DFT results

GGA-PBEsol predicts that the band of the B-O stretch of O bonded to B and Si (one mode per cell) at the reacting site after the step O-SiMe3* + BCl3 → O-BCl2* + SiMe3Cl (earlier: SiMe3(NMe2) binds at O-H and loses NMe2 as HNMe2) on alpha-cristobalite SiO2 (101) surface carrying 4.9 × 10¹⁴ single silanols/cm² (in-plane cell area of 1.6 nm²) (remark: not checked against measurements; the product may have lower forms; rough, from few k-points) has an integrated IR absorption intensity per cell, summed over both in-plane polarisations of 170 km/mol.